## Al5InP6 [Cm]
PBEsol results
mean P–neighbor distance (4 nearest neighbors): 2.398 Å

## In3GaSb2P2 [Amm2]
PBEsol results
mean P–neighbor distance (4 nearest neighbors): 2.555 Å

## Al₃GaP₂N₂ [Cmc2₁]
PBE results
mean P–neighbor distance (4 nearest neighbors): 2.343 Å

## Ga₄AlAsPSb₃ [P1]
PBE results
mean P–neighbor distance (4 nearest neighbors): 2.440 Å